Calculated properties

According to BEEF-vdW, Zn3GaAlO6 (R3m) has an average volume per atom of 11.4 Å^3/atom. At the TM level, tetragonal AlGa<sub>2</sub>Ti (#139) shows an average volume per atom of 15.1 Å^3/atom. According to GGA-PBEsol, tetragonal ScYSbAsO<sub>8</sub> (#119) has an average volume per atom of 13.0 Å^3/atom. At the N12 level, antiperovskite SnSr<sub>3</sub>O (#221) (biaxially strained by -1.2% in the (001) plane) shows an average volume per atom of 26.1 Å^3/atom.